[HSE06 hybrid DFT] Cu2O (Pn-3m), Zn on Cu's site next to interstitial H: double donor level (2+/+) above E_v = 0.12 eV, double donor level (2+/+) below E_c = 1.91 eV, donor level (+/0) above E_v = 0.56 eV, donor level (+/0) below E_c = 1.47 eV, acceptor level (0/-) above E_v = 1.99 eV, acceptor level (0/-) below E_c = 0.04 eV
[r2SCAN+rVV10 with HSE06 band edges] trigonal SnB2O3F2 (P31m, trigonal), F antisite on the O site (remark: further charges may be stable): donor level (+/0) above E_v = 4.16 eV, donor level (+/0) below E_c = 1.64 eV
[HSE06 hybrid DFT] cubic Ba2AgSb (barium silver antimonide) (Fm-3m, cubic), missing Ag atom: donor level (+/0) above E_v = 0.48 eV, donor level (+/0) below E_c = 0.00 eV
[r2SCAN meta-GGA] wurtzite GaN (P63mc), Al on Ga's site next to As on N's site: double donor level (2+/+) above E_v = -0.35 eV, donor level (+/0) above E_v = 0.08 eV